Formula & Functional & Remark & Electronic dielectric constant & ε(0) \\
\hline
amorphous Ti-doped Ta2O5 (9 cation % Ti) & r2SCAN+rVV10 & a learned potential made the glass & 4.41 & 21.7 \\
amorphous Al74Sr15Zr11 oxide & r2SCAN+rVV10 & a learned potential made the glass & 2.97 & 9.72 \\
a-Ta-Ba-O (cation ratio Ta:Ba = 64:36) & r2SCAN+rVV10 & a learned potential made the glass & 3.67 & 15.7 \\
a-IZO (In:Zn = 54:46) & r2SCAN+rVV10 & a learned potential made the glass & 4.57 & 14.9 \\
amorphous germanium-silicon-tellurium-selenium (24 at.% Ge, 26 at.% Si, 26 at.% Te and 24 at.% Se) & r2SCAN+rVV10 & a learned potential made the glass & 9.84 & 13.8 \\